According to PET-OMAD-S (machine-learned potential), HfTi2AlC4 (Pmmm) has a Voigt–Reuss–Hill shear modulus of 110.1 GPa, a Hill-averaged Young's modulus of 282.6 GPa, a Poisson's ratio (Hill) of 0.283, a speed of sound (longitudinal, polycrystalline) of 7.275 km s⁻¹, a polycrystalline transverse sound velocity of 4.002 km s⁻¹ and a Debye temperature from elastic constants of 605.7 K.